Calculated properties

We ran r2SCAN on HSE06 geometries on Te on O's site in monoclinic HfO2 in P21/c (charge +1, spin 1/2, on the O site with 3 Hf at a mean 2.08 Å, about C1 symmetry, nucleus: O with 4 Hf at 2.08 to 2.33 Å, 2.84 Å from the atom with the most spin) (remark: this charge is never the stable one; in a test radical the isotropic part was over 25% off the all-electron value) and found that its isotropic ¹⁷O hyperfine coupling a is -10.2 MHz and its axial ¹⁷O hyperfine coupling b (A∥ = a + 2b) is -2.28 MHz.
We ran r2SCAN on HSE06 geometries on a Ca_Al-C_Al pair in α-Al2O3 in R-3c, #167 (charge +1, spin 1/2, about C1 symmetry, nucleus: O with 2 Al at 1.80 to 1.83 Å and 1 Ca at 2.08 Å, with the most spin) (remark: a lower, rearranged state exists; in a test radical the isotropic part was over 25% off the all-electron value) and found that its isotropic ¹⁷O hyperfine coupling a is -107 MHz and its axial ¹⁷O hyperfine coupling b (A∥ = a + 2b) is -97.9 MHz.
We ran PBEsol on HSE06 geometries on S_O in monoclinic ZrO2 (charge +3, spin 1/2, on the O site with 3 Zr at a mean 2.09 Å, about C1 symmetry, nucleus: O with 1 S at 1.64 Å and 3 Zr at 2.25 to 2.38 Å, 1.64 Å from the atom with the most spin) (remark: this charge is never the stable one) and found that its isotropic ¹⁷O hyperfine coupling a is -9.92 MHz, its axial ¹⁷O hyperfine coupling b (A∥ = a + 2b) is -17.5 MHz, its quadrupole coupling eQVzz/h of ¹⁷O is -7.27 MHz and its net spin on the atom (in its Voronoi cell) is 0.102 electrons.
We ran HSE06 on a Cl_O-Ca_Ga pair in β-Ga2O3 (charge +2, spin 1, on the Ga site with 4 O at a mean 1.84 Å and the O site with 3 Ga at a mean 1.91 Å, about C1 symmetry, nucleus: O with 2 Ga at 1.89 to 2.00 Å and 1 Ca at 2.18 Å, with the most spin) and found that its isotropic ¹⁷O hyperfine coupling a is -26.6 MHz, its axial ¹⁷O hyperfine coupling b (A∥ = a + 2b) is -62.6 MHz, its quadrupole coupling eQVzz/h of ¹⁷O is -13.2 MHz, its field-gradient asymmetry η is 0.62, its net spin on the atom (in its Voronoi cell) is 0.826 electrons and its net s spin on the atom (in its PAW sphere) is 0.013 electrons.
When Cd_Si in α-quartz SiO2 in P3221, #154 (charge +1, spin 3/2, about C1 symmetry, nucleus: O with 1 Si at 1.59 Å and 1 Cd at 2.02 Å, 2.58 Å from the atom with the most spin) is calculated with DD-PBE0 on HSE06 geometries (remark: a lower, rearranged state exists), the isotropic ¹⁷O hyperfine coupling a is -12.6 MHz, the axial ¹⁷O hyperfine coupling b (A∥ = a + 2b) is -2.41 MHz, the quadrupole coupling eQVzz/h of ¹⁷O is 3.72 MHz and the net spin on the atom (in its Voronoi cell) is 0.044 electrons.
We ran HSE06 on Ru on Ti's site in rutile TiO2 in P42/mnm (charge +3, spin 1/2, about Cs symmetry, nucleus: O with 3 Ti at 1.93 to 2.03 Å, 3.56 Å from the atom with the most spin, mean of 2 alike) and found that its isotropic ¹⁷O hyperfine coupling a is -1.28 MHz, its axial ¹⁷O hyperfine coupling b (A∥ = a + 2b) is -1.67 MHz, its quadrupole coupling eQVzz/h of ¹⁷O is -1.52 MHz, its field-gradient asymmetry η is 0.84, its net spin on the atom (in its Voronoi cell) is 0.008 electrons and its net p spin on the atom (in its PAW sphere) is 0.007 electrons.
When a H_i-Ti_Hf pair in ordered Hf0.5Zr0.5O2 in Pc, #7 (polar orthorhombic phase, Hf and Zr in alternate (001) planes, charge -2, spin 1/2, about C1 symmetry, nucleus: O with 1 Ti at 2.05 Å, 2 Zr at 2.06 to 2.09 Å and 1 H at 2.32 Å, 2.05 Å from the atom with the most spin) is calculated with r2SCAN on HSE06 geometries (remark: in a test radical the isotropic part was over 25% off the all-electron value), the isotropic ¹⁷O hyperfine coupling a is 3.83 MHz and the axial ¹⁷O hyperfine coupling b (A∥ = a + 2b) is -1.13 MHz.